{"compound": "BaPdCuGa", "space_group": "R3m", "system": "(11-20) surface, 4.4 Å film", "method": "PBEsol", "work function [eV]": 3.19}